Simulation summary

At the ωB97X-D3(BJ) level, gaseous [GaI3]2 (name: gallium triiodide dimer) shows a Hirshfeld charge q(Ga) per atom of 0.23 e, a least positive Hirshfeld partial charge among the iodine atoms of -0.14 e and a most positive Hirshfeld charge on a single I atom of 0.04 e.